a single Cu adatom on Cu(100) with Al in a quarter of its top layer by r2SCAN+rVV10 (remark: not checked against measurements; the added element's arrangement is assumed) → hopping diffusion barrier in the easiest direction 0.594 eV, barrier for exchange with a surface atom 0.941 eV
single Co adatom on Mo(110) with Ni in a quarter of its top layer by r2SCAN+rVV10 (remark: not checked against measurements; the added element's arrangement is assumed) → hopping diffusion barrier in the easiest direction 0.761 eV, barrier for exchange with a surface atom 1.020 eV
Mo_1 on Ru(10-10) by r2SCAN+rVV10 (remark: this method missed its lab check on barriers; the slab's magnetism may be an artefact) → hopping diffusion barrier in the easiest direction 0.455 eV, hopping diffusion barrier in the second easiest direction 1.219 eV, barrier for exchange with a surface atom 1.636 eV
lone Mo adatom on a single pseudomorphic Mo layer supported on W(110) by r2SCAN+rVV10 (remark: not checked against measurements; the added element's arrangement is assumed) → hopping diffusion barrier in the easiest direction 0.627 eV